First-principles data

Crystal  Symmetry  System  Method  Remark  Magnetization M [μB per atom]
Rh3MnSc2  Cmmm  (100)-oriented surface, 6.5-Å-thick slab  LDA  -  0.72
Co4CuGa5  P4/mmm  (110) surface, 8.0 Å film  r²SCAN+rVV10  -  0.32
K2VBr6  -  (111) film, about 12 Å thick (on the ordered crystal's own axes)  r²SCAN  -  0.11
monoclinic EuI2  -  -  HISS  -  2.33
U2PN2  P-3m1  -  TASK  -  0.60
Rh9Ta2Pu  P-3m1  -  r²SCAN  -  0.32
Co5Fe  Cmmm  -  HISS  -  2.02
Ga5CoRh4  P4/mmm  (110)-oriented surface, 8.4-Å-thick slab  HSE06  -  0.12
IrCo2Ga  F-43m  (110) surface, 8.2 Å film  HSE12s  -  1.16
NiCu  I41/amd  (001) surface, 5.2 Å film  r²SCAN  -  0.36
Y2RuCo  -  (110) film, about 7 Å thick  GGA-PBEsol  -  0.25
AlFe2  -  (0001)-oriented slab, approx. thickness: 10 Å, orientation: {111} (parent cubic basis)  WC  -  1.44
SmRh2Ge2  I4/mmm  (100) surface, 8.2 Å film  GGA-PBEsol  -  1.15
In2NiDy  Cmcm  -  HSE06  -  1.31
Fe6Co2N  -  (101) film, about 8 Å thick (on the ordered crystal's own axes), with Mn for the outermost Co  HSE06  -  2.68
Mn2CoAl2B2  Cmmm  (100) surface, 5.7 Å film  HSE12s  -  1.10
Co2FeRh6Ti3  C2/m  -  AM05  not the ground state  0.21
HgCe  Pm-3m  -  LDA  -  0.57
Pd3V2  I4/mmm  (110)-oriented surface, 7.6-Å-thick slab  GGA-PBEsol  -  0.26
CuAg2Co2  R3m  (11-20)-oriented surface, 4.0-Å-thick slab  GGA-PBEsol  -  0.74
SnAu2Gd2  P4/mbm  (100)-oriented surface, 3.9-Å-thick slab  HSE03  -  3.00
Ir2CoAl  P3m1  (11-20) surface, 5.4 Å film  LDA  -  0.36
Al2Ti6C  -  (111)-oriented slab, ≈14-Å-thick layer with the outermost Al substituted by Ga, indices in the ordered crystal's lattice basis  r²SCAN  -  0.46
FeMnGe  Pmmn  (010)-oriented surface, 7.5-Å-thick slab  PBEsol+SOC  -  1.85
VMoSe2Te2  Pm  -  optB86b-vdW  -  0.09
CrIr3  Pm-3m  (311) surface, 5.7 Å film  GGA-PBEsol  -  0.46
Co4Fe  P-3m1  (10-11)-oriented surface, 8.5-Å-thick slab  GGA-PBEsol  -  1.85
beta-CrRbCl3  C2/m  -  AM05  not the ground state  0.80
BiRuPb2O6  -  (001)-oriented slab, ≈8-Å-thick layer with the outermost Pb substituted by Sr, indices in the ordered crystal's lattice basis  HISS  -  0.30
SnAlIr2Fe12  P2/m  -  TM  -  1.98
NiCo4  Immm  (001)-oriented surface, 12.2-Å-thick slab  GGA-PBEsol  -  1.47
CoRh  P-3m1  (11-20)-oriented surface, 7.8-Å-thick slab  GGA-PBEsol  -  0.89